Simulation summary

r2SCAN+rVV10 with HSE06 band edges predicts that a magnesium-on-calcium antisite defect (Mg$_{Ca}$) in CaMg$_{2}$Bi$_{2}$ (space group P-3m1, no. 164) (at the chemical potential limit most favorable to the defect) has a formation energy with Fermi level in mid gap of 0.10 eV.
r2SCAN with HSE06 band edges predicts that a sulfur-on-zinc antisite defect (S$_{Zn}$) in CdZnS$_{2}$ (space group Pmc2$_{1}$, no. 26) (at the chemical potential limit most favorable to the defect) (remark: further charges may be stable) has a formation energy with Fermi level in mid gap of 2.08 eV.